DFT results

[optB88-vdW//rev-vdW-DF2] the reaction BH3* + F* → BH2* + HF* on Ir(211) precovered with 12.8 F per nm², 1.09 nm² cell (remark: the same calculation in rev-vdW-DF2 missed its lab check on clean surfaces' barriers; the layer rearranges into a higher form than its reference, and a lower one may exist): activation barrier from the separately adsorbed reactants = 1.16 eV
[r2SCAN+rVV10//rev-vdW-DF2] reaction Ru(EtCp)(dmpd)* + H* → Ru(dmpd)* + EtCpH* on Ru(10-11), EtCpH: 1-ethylcyclopentadiene, dmpd: 2,4-dimethylpentadienyl (remark: the same calculation in rev-vdW-DF2 missed its lab check; the path may rise further; only an estimate, as no saddle converged): activation barrier from the separately adsorbed reactants = 1.49 eV
[optB88-vdW//rev-vdW-DF2] reaction Rh(MeCp)(chd)* + O* → Rh(cyclo[CH2CHCHCHCHCH])(MeCp)* + OH* on Rh(100), chd: 1,3-cyclohexadiene (remark: the same calculation in rev-vdW-DF2 missed its lab check; an adsorbed state has a lower form, perhaps behind a barrier; a lower minimum lies just before the saddle; the top lies below the separated reactants or products): activation barrier from the separately adsorbed reactants = -0.71 eV
[RPBE//rev-vdW-DF2] surface step HCOOH* + O* → HCOO* + OH* on an Mo(110) slab carrying 6.2 preadsorbed O atoms per nm², surface cell area 1.12 nm² (remark: the layer rearranges into a higher form than its reference, and a lower one may exist): activation barrier from the separately adsorbed reactants = 0.23 eV
[optB88-vdW//rev-vdW-DF2] surface step SiH₄* + F* → SiH₃* + HF* on the Si-terminated (112) surface of tetragonal MoSi₂ with 9.7 pre-adsorbed F per nm², surface cell area 1.24 nm² (remark: the same calculation in rev-vdW-DF2 missed its lab check on clean surfaces' barriers; the surface itself rearranges; the layer rearranges into a higher form than its reference, and a lower one may exist; may include a further rebuilding of the surface): activation barrier from the separately adsorbed reactants = 2.42 eV, reverse activation barrier from the separately adsorbed products = 1.43 eV, energy of the transition state less that on the clean surface, both relative to the gas = 1.04 eV
[r2SCAN+rVV10//rev-vdW-DF2] reaction Hf(NH)I₄* + H* → Hf(NH)I₃* + HI* on the Hf/N-terminated HfN(100) surface (remark: the same calculation in rev-vdW-DF2 missed its lab check; a much lower path may exist; the path's real top is probably higher; only an estimate, as no saddle converged; a reactant or product has no intact minimum): activation barrier from the separately adsorbed reactants = 2.50 eV
[RPBE//rev-vdW-DF2] reaction Ru(acac)3* + H* → Ru(acac)2* + Hacac* on Al/Ru-terminated RuAl(110), Hacac: acetylacetone (enol), acac: acetylacetonate (remark: the path may rise further; the barrier may be far too high, as the path may not begin at the reactant's lowest pose; only an estimate, as no saddle converged): activation barrier from the separately adsorbed reactants = 2.21 eV
[r2SCAN+rVV10//rev-vdW-DF2] the reaction ZrCpCl3* + AlI3* → ZrCpCl2* + AlClI3* on Al-terminated D023-ZrAl3(110) (remark: the same calculation in rev-vdW-DF2 missed its lab check; the saddle has no imaginary mode on a rigid slab; the saddle is mainly another motion than the bond's breaking; further bonds break past the saddle; the top lies below the separated reactants or products): activation barrier from the separately adsorbed reactants = 0.40 eV